Calculated properties

indium monophosphide, S–O complex (S_P–O_P), charge +1, spin 1/2, about Cs symmetry, nucleus: In with 4 P at 2.55 to 2.58 Å, 4.39 Å from the atom with the most spin, mean of 2 alike by DD-PBE0 on HSE06 geometries (remark: this charge is never the stable one; the isotropic part lacks core polarization) → isotropic ¹¹⁵In hyperfine coupling a 103 MHz, axial ¹¹⁵In hyperfine coupling b (A∥ = a + 2b) 4.27 MHz
a-InGaZnO (In:Ga:Zn = 3:1:2), H atom (neighbours In at 1.93 Å (which has 5 O), In at 2.05 Å (4 O); nearest O at 2.56 and 2.58 Å) at an O vacancy with one H 2.2 Å away (charge 0; as H on metal; the missing O was bonded to 2 In and 1 Ga; the metals nearest to the vacant site are Ga at 1.7 Å, In at 2.0 Å, In at 2.4 Å, Ga at 3.4 Å and Zn at 3.5 Å) by DFT (r2SCAN) (remark: a learned potential made the glass; this form is never the stable one in HSE06) → net s spin on the atom (in its PAW sphere) 0.032 electrons